Q: What does PBEsol give for PtCoSi4 (R-3m)?
A: The density of states within about 0.2 eV of the Fermi level is 0.185 states/eV per atom.

Q: What does LDA give for Ga1 O4 P1 (I-4)?
A: The mean electron mass is 1.01 electron masses.

Q: What does SevenNet-0+D3(BJ) (machine-learned potential) give for Cu2 Ga1 O4 Sc1 (P-3m1) (remark: without LO-TO splitting)?
A: The top optical phonon is 724 cm⁻¹.

Q: What does PBEsol give for Hg1 S2 Se2 Zn3 (P3m1)?
A: The lowest optical phonon at the zone centre (negative if imaginary) is 29.04 cm⁻¹.

Q: What does HSE06@PBE give for rock-salt CsCl (Fm-3m) (under uniaxial strain of -1% in the [111] direction)?
A: The calculated smallest direct gap is 6.354 eV.
As measured, unstrained CsCl (CsCl type, Pm-3m) has a band gap of 8.3 eV (mostly low-temperature values).

Task: estimate the PBE result for Mn3 Pt5 Sb1 Sn1 (R-3m).
Answer: lattice constant a 4.523 Å and lattice constant c 56.52 Å

Task: estimate the PBE result for Ge1 Mn1 Si3 Zr2 (Cmcm).
Answer: lattice constant a 3.710 Å, lattice constant b 33.67 Å and lattice constant c 3.693 Å

Task: estimate the PBE result for Ti2Si3C5 (R3m).
Answer: elastic constant C13 97.21 GPa, elastic constant C33 351.9 GPa, elastic constant C44 45.49 GPa, Poisson's ratio (Hill average) 0.301, longitudinal speed of sound in a polycrystal 9.307 km/s and transverse speed of sound in a polycrystal 4.963 km/s

Task: estimate the PW91 result for Mn3 Ni2 Pt3 (P4mm) (remark: not the ground state).
Answer: density of states within about 0.2 eV of the Fermi level 1.049 states/eV per atom, spin polarisation near the Fermi level 2.66 % and largest spin moment on one atom 3.096 μB

Q: What does PBEsol give for Al1 Co2 Pt1 (Pmmm) (-0.8% isotropic strain within the (100) plane)?
A: The volume is 12 Å³ per atom.

Q: What does PBEsol give for ordered Zr0.25Ti1.75N (Amm2) (under uniaxial strain of -1% in the [001] direction)?
A: The density of states within about 0.4 eV of the Fermi level is 0.533 states/eV per atom.

Q: What does r2SCAN give for Al1 Ga2 O6 Sc1 (Cm)?
A: The energy of formation is -2.8 eV per atom.

Q: What does MS2 give for GaAl2BN4 (Pm)?
A: The calculated band gap is 3.4 eV.

Q: What does PBE give for Ge1 Mg2 O6 Sn1 (R3) (shear strain of +1.5% between the [0001] and [11-20] directions)?
A: The energy relative to the unstrained cell is 0.504 meV/atom and the shear stress is 1.003 GPa.

Q: What does GFN1-xTB (tight binding) give for AuCu5I6 (P3m1) (+2% biaxial strain in the (11-20) plane, other dimensions held)?
A: The energy relative to the unstrained cell is 8.525 meV/atom and the mean in-plane stress, positive in tension is 2.133 GPa.

Task: estimate the r2SCAN result for NbSiC2 (Pm) (+3.6% biaxial strain in the (001) plane).
Answer: longest distance from Nb to its first shell of neighbours 2.378 Å and strain normal to the (001) plane -2.891 %

Task: estimate the PBEsol result for InGaAlAs3 (P3m1).
Answer: volume 25 Å³ per atom

Task: estimate the PBE+D3(BJ) result for ordered SnS0.5Se1.5 (P-3m1) (uniaxial [1-100] strain of +2%, laterally clamped).
Answer: hole mass (harmonic mean over directions) 0.593 m_e, energy relative to the unstrained cell 3.150 meV/atom and uniaxial stress, positive in tension 2.035 GPa

Q: What does PBE give for S1 Se1 Te2 Zn4 (P3m1)?
A: The energy of formation is -0.6 eV per atom.

Task: estimate the PBEsol result for Ge1 Hf1 O8 Si2 (Pm) (+1.5% isotropic strain within the (010) plane).
Answer: volume 10 Å³ per atom

Task: estimate the PBEsol result for Eu1 Te1 (Fm-3m) (remark: doubtful).
Answer: density of states within about 0.2 eV of the Fermi level 0.731 states/eV per atom and spin polarisation near the Fermi level 83.32 %

Q: What does GFN1-xTB (tight binding) give for As2 Ga5 P2 Sb1 (R3m)?
A: The shear modulus (Hill average) is 24.41 GPa, the Young's modulus (Hill average) is 64.58 GPa, the elastic constant C11 is 94.38 GPa, the elastic constant C12 is 52.18 GPa, the elastic constant C13 is 33.78 GPa and the elastic constant C33 is 118.1 GPa.

Q: What does PBE give for ordered K0.8Na0.2Cl (C2/m) (+1% isotropic strain within the (001) plane)?
A: The lattice constant a is 14.76 Å, the lattice constant b is 4.435 Å, the lattice constant c is 10.74 Å, the density is 1.939 g/cm³, the mean distance to the nearest neighbour is 3.055 Å and the shortest distance from K to its first shell of neighbours is 3.112 Å.

Task: estimate the PBEsol result for an isolated sheet of As2 S3 (uniaxial strain of -2% in the sheet plane, transverse to the shortest primitive vector).
Answer: electron affinity 3.8 eV

Task: estimate the PBEsol result for rock-salt BaO (Fm-3m).
Answer: volume 21 Å³ per atom

Task: estimate the MACE-MPA-0 (machine-learned potential) result for P1 Sc1 (P6_3mc) (constrained to the InP lattice).
Answer: shear modulus (Hill average) 16.04 GPa, Young's modulus (Hill average) 44.24 GPa, elastic constant C11 98.07 GPa, elastic constant C12 56.52 GPa, elastic constant C13 54.22 GPa and elastic constant C33 57.23 GPa

Q: What does PBE give for Co1 Fe1 O8 W2 (P2)?
A: The volume is 11 Å³ per atom.

Task: estimate the PBE result for Al3 B3 In2 N8 (Pm).
Answer: mean distance from the B site to its 4 nearest neighbours 1.705 Å

Task: estimate the HSE06 result for an isolated sheet of Cr1 Ge1 Te3 (strained +3.6% along both in-plane axes).
Answer: ionization potential 5.8 eV

Task: estimate the LAK result for Mo1 S3 Te1 W1 (P3m1) (-4.5% isotropic strain within the (0001) plane).
Answer: calculated smallest direct gap 1.002 eV

Task: estimate the PBEsol result for wurtzite ZnSe.
Answer: density 5.337 g/cm³, mean distance to the nearest neighbour 2.442 Å, lattice constant a 3.982 Å, lattice constant c 6.542 Å and mean distance from the Se site to its 4 nearest neighbours 2.443 Å
As measured, ZnSe (P63mc) has a density of 5.26 g/cm³ (wurtzite, 300 K) and a = 3.996, c = 6.53 Å (hexagonal).

Q: What does PBE give for Ba1 Br1 Cu2 P1 (I4mm)?
A: The volume is 25 Å³ per atom.